## CoNiAl2 (Cm)
MACE-MPA-0 (machine-learned potential) results
Hill shear modulus: 78.21 GPa
Young's modulus (Voigt–Reuss–Hill average): 201.1 GPa
Hill-averaged Poisson ratio: 0.286
longitudinal sound velocity v$_l$ (polycrystalline): 6.642 km/s
polycrystalline shear wave velocity: 3.637 km/s
Debye characteristic temperature from elastic data: 526.7 K

## RuCo5 (Cmmm)
r2SCAN meta-GGA results
remark: without LO-TO splitting
highest-frequency Γ mode without LO–TO splitting: 279 1/cm